DFT results

When the protolysis reaction ScBr$_3$(g) + CH$_3$CH(CH$_3$)OH(g) → Sc(CH$_3$CH(CH$_3$)O)Br$_2$(g) + HBr(g) is calculated with r²SCAN-D4//ωB97X-D3(BJ) (remark: the same calculation in ωB97M-V missed its lab check on transition metals' reaction enthalpies), the reaction enthalpy at 298 K is 6.1 kJ/mol.
When the gas-phase reaction between Ti(CH$_3$)Cl$_3$ and NH$_2$ yielding Ti(CH$_2$)Cl$_3$ and NH$_3$ by abstraction is calculated with r²SCAN-D4//ωB97X-D3(BJ) (remark: the same calculation in ωB97M-V missed its lab check on transition metals' reaction enthalpies), the reaction enthalpy at 298 K is -32.1 kJ/mol.
When the gas-phase protolysis W(OH)2Br3 + H2O → W(OH)3Br2 + HBr is calculated with PW6B95-D3(BJ)//ωB97X-D3(BJ) (remark: the same calculation in ωB97M-V missed its lab check on transition metals' reaction enthalpies; strong spin-orbit coupling is left out), the reaction enthalpy at 298 K is 16.2 kJ/mol.
We ran r²SCAN-D4//ωB97X-D3(BJ) on the gas-phase ligand-exchange reaction SnCl$_4$ + GeH$_4$ → SnHCl$_3$ + GeH$_3$Cl (remark: not checked against measurements) and found that its reaction enthalpy at 298 K is 5.6 kJ/mol.
When the gas-phase reaction CoCp(CO)2 + SiF(OSiH3)3 → CoF(CO)2 + Si(OSiH3)3(cyclo[CHCHCHCHCH]) (second reactant: a molecular model of a fluoride; surface modeled: silica) is calculated with r²SCAN-D4//ωB97X-D3(BJ) (remark: not checked against measurements), the reaction enthalpy at 298 K is 264.7 kJ/mol.
When the gas-phase reaction between Ga(CH$_3$)$_3$ and NH$_2$ yielding Ga(CH$_2$)(CH$_3$)$_2$ and NH$_3$ by abstraction is calculated with r²SCAN-D4//ωB97X-D3(BJ), the reaction enthalpy at 298 K is -32.4 kJ/mol.
We ran PW6B95-D3(BJ)//ωB97X-D3(BJ) on the gas-phase protolysis RhCl3 + HBr → RhBrCl2 + HCl (remark: the same calculation in ωB97M-V missed its lab check on transition metals' reaction enthalpies; a ground state's spin is unsure) and found that its reaction enthalpy at 298 K is -26.3 kJ/mol.
When gas-phase silyl group transfer between RuCl4 and Si2Cl6 producing Ru(SiCl3)Cl3 and SiCl4 is calculated with r²SCAN-D4//ωB97X-D3(BJ) (remark: not checked against measurements; a ground state's spin is unsure), the reaction enthalpy at 298 K is -129.5 kJ/mol.
When the gas-phase protolysis Pt(MeCp)(CH3)3 + PH3 → Pt(MeCp)(CH3)2(PH2) + CH4 is calculated with r²SCAN-D4//ωB97X-D3(BJ) (remark: the same calculation in ωB97M-V missed its lab check on transition metals' reaction enthalpies), the reaction enthalpy at 298 K is -91.6 kJ/mol.
We ran PBE0-D3(BJ)//ωB97X-D3(BJ) on the gas-phase oxidative addition MoBr4 + CH3CH2I → Mo(C2H5)Br4I (remark: the same calculation in ωB97M-V missed its lab check on transition metals' reaction enthalpies) and found that its reaction enthalpy at 298 K is 114.3 kJ/mol.
When the gas-phase formation of IrCl(PF3)4 and H2 from IrH(PF3)4 and HCl by protonolysis is calculated with PW6B95-D3(BJ)//ωB97X-D3(BJ) (remark: the same calculation in ωB97M-V missed its lab check on transition metals' reaction enthalpies), the reaction enthalpy at 298 K is 16.7 kJ/mol.
We ran PW6B95-D3(BJ)//ωB97X-D3(BJ) on the protonolysis reaction SiHCl(OCH$_3$)$_2$(g) + CH$_3$OH(g) → SiH(OCH$_3$)$_3$(g) + HCl(g) and found that its reaction enthalpy at 298 K is -6.4 kJ/mol.